Calculated properties

Calculations on an In atom (bonded to 3 Cl, and to 3 Rh of the surface) of intact adsorbed InCl3 on pristine Rh(111) (at a coverage of 1.01/nm²) with r2SCAN+rVV10 (remark: at best metastable, as a reacted form is lower) yield an indium–chlorine bond length of 2.66 angstrom, a distance from adsorbate In to the bonded surface Rh atom of 2.70 angstrom and a height above the topmost non-hydrogen atom of the adsorbate-free surface of 2.1 angstrom.